Computed values

We ran r2SCAN+SOC on conduction-band electrons in Ge<sub>4</sub>Se<sub>3</sub>S (Pmn2<sub>1</sub>) (remark: The undoped crystal's own electrons and holes change the coefficient by 10 μV/K or more up to 10¹⁸ per cm³ at 900 K, and the second set's often at heavier doping and lower temperature too. Those values hang on the gap, and on giving electrons and holes the same relaxation time. r2SCAN usually makes a gap too narrow. HSE06 gives these bands a gap of 1.11 eV) and found that its highest power factor over relaxation time (300 K) is 19 ×10¹⁰ W/(m K² s), its highest power factor over relaxation time (600 K) is 60 ×10¹⁰ W/(m K² s) and its highest power factor over relaxation time (900 K) is 110 ×10¹⁰ W/(m K² s).

When half-Heusler TiFeTe is calculated with r2SCAN+SOC (remark: The undoped crystal's own electrons and holes change the coefficient by 10 μV/K or more up to 10¹⁸ per cm³ at 900 K, and the second set's often at heavier doping and lower temperature too. Those values hang on the gap, and on giving electrons and holes the same relaxation time. r2SCAN usually makes a gap too narrow), the undoped Seebeck coefficient (900 K) is -5 μV/K.